Calculated properties

* anatase TiO2 [I41/amd], Sn on Ti's site, charge 0, atom: Ti with 6 O at 1.90 to 2.01 Å, 3.8 Å from the defect: r²SCAN ΔSCF (remark: such values missed their lab check, which had only other elements) change in titanium 2p binding energy from its perfect-crystal value -0.03 eV, initial-state contribution to the Ti 2p core-level shift relative to the perfect crystal -0.05 eV, ΔE$_B$(Ti 2p) due to final-state effects (vs. the pristine host) 0.02 eV